Simulation summary

With rSCAN, we obtain for Fe6GaGe (space group P4/mmm, #123) (-1.5% (001) biaxial strain) a N(E) within ~0.2 eV of E_F of 0.428 states/eV per atom, a spin polarisation near the Fermi level of 11.22 %, a highest spin magnetic moment among all atomic sites of 2.617 μB, an elastic strain energy of 2.725 meV per atom and a direction-averaged in-plane stress σ_ip (positive for tension) of -2.723 GPa.

Calculations on Ge3Si2C (space group Cm) (+2% biaxial strain in the (001) plane, other dimensions held) with PBEsol yield a N(E) within ~0.2 eV of E_F of 0.090 states/eV per atom, an elastic strain energy of 9.769 meV per atom and a direction-averaged in-plane stress σ_ip (positive for tension) of 4.457 GPa.